At the r²SCAN level, scandium oxide chloride (ScOCl) (Pmmn, No. 59) shows an E_f of -3.3 eV atom⁻¹. In the lab, it shows a formation enthalpy of -957.3 kJ/mol (298 K). At the r²SCAN level, EuGd2O4Cl (I-4m2, No. 119) shows an E_f of -3.3 eV atom⁻¹. At the r²SCAN level, ScZrF7 (P2_12_12, No. 18) shows an E_f of -4.1 eV atom⁻¹. According to r²SCAN, ThRhP (P63/mmc) has an E_f of -1.4 eV atom⁻¹. According to r²SCAN, NbIrSn (P-62m, No. 189) has an E_f of -0.3 eV atom⁻¹. According to optB86b-vdW, Tl3GaS3 (P-1, No. 2) has an E_f of -0.5 eV atom⁻¹. At the r²SCAN level, NaSi2H (P3m1, No. 156) shows an E_f of -0.1 eV atom⁻¹. According to LDA, LaFeGe3 (I4mm, No. 107) has an E_f of -0.6 eV atom⁻¹. At the r²SCAN level, ZrAl2C2 (P6_3/mmc, No. 194) shows an E_f of -0.4 eV atom⁻¹. At the r²SCAN level, LuUO4 (P4/mmm, No. 123) shows an E_f of -3.7 eV atom⁻¹. According to r²SCAN, NaGaF4 (C2, No. 5) has an E_f of -3.0 eV atom⁻¹. According to r²SCAN, Ac2SbO2 (Cmce, No. 64) has an E_f of -2.9 eV atom⁻¹. According to PBE, CsNi2Si2 (I4/mmm) has an E_f of -0.2 eV atom⁻¹. At the r2SCAN+rVV10 level, LiNiGa2 (Fm-3m, No. 225) shows an E_f of -0.4 eV atom⁻¹. According to PBE, SrCu4Sn2 (I4/mcm) has an E_f of -0.2 eV atom⁻¹. According to r²SCAN, Li2Al2CO2 (R-3m, No. 166) has an E_f of -1.7 eV atom⁻¹. At the r²SCAN level, Zr3Be4H (Imm2, No. 44) shows an E_f of -0.2 eV atom⁻¹. At the r²SCAN level, CoNiSi (P-62m, No. 189) shows an E_f of -0.4 eV atom⁻¹. At the r²SCAN level, KSb(PO4)2 (R-3, No. 148) shows an E_f of -2.2 eV atom⁻¹. According to r2SCAN+rVV10, BaLa2O2F4 (P-3m1, No. 164) has an E_f of -4.2 eV atom⁻¹. According to r²SCAN, B2 HfOs has an E_f of -0.8 eV atom⁻¹. As measured, it has a formation enthalpy of -93.4 kJ/mol. According to r²SCAN, Ca2Sc2Ru3H2 (I4/mmm) has an E_f of -0.4 eV atom⁻¹. According to r2SCAN+rVV10, BaBeSi (P6_3/mmc, No. 194) has an E_f of -0.2 eV atom⁻¹. According to r²SCAN, Na4CO4 (P-1, No. 2) has an E_f of -1.6 eV atom⁻¹. According to r²SCAN, U2Pt2In (P4/mbm, No. 127) has an E_f of -0.8 eV atom⁻¹. At the r2SCAN+rVV10 level, Y2Ni2Pb (Cmmm) shows an E_f of -0.5 eV atom⁻¹. According to r2SCAN+rVV10, NiPd3Te4 (I-42m, No. 121) has an E_f of -0.2 eV atom⁻¹. According to r²SCAN, LaYHf2Be5 (P-3m1, No. 164) has an E_f of -0.1 eV atom⁻¹. At the r²SCAN level, SrGeO3 (Pm-3m) shows an E_f of -2.4 eV atom⁻¹. At the r²SCAN level, Ba2Be3B2O8 (R32, No. 155) shows an E_f of -2.9 eV atom⁻¹. According to r²SCAN, Cs2CaCl4 (I4/mmm) has an E_f of -2.5 eV atom⁻¹. According to r2SCAN+rVV10, RbSnBr3 (P4/mbm) has an E_f of -1.3 eV atom⁻¹.